We ran PBEsol on a neutral Sc monovacancy (site 1 of 2) in ordered Sc0.75In0.25N [I4/mmm, No. 139] (32-atom simulation cell) (remark: doubtful) and found that its net spin magnetization integrated over the cell is 0.477 μB and its largest single-site spin moment (m_max) is 0.037 μB.